Computed values

Calculations on an O vacancy with added N near the interface of amorphous SiO2 on amorphous InGaZnO4 (5.6 Å into the amorphous SiO2 from interface 1) with TASK (remark: one site in one model; the same calculation in HSE06 missed its lab check) yield an E(+2/0) − EV, with EV of amorphous InGaZnO4 of 0.30 eV and an E(0/-1) − EV, with EV of amorphous InGaZnO4 of 1.96 eV.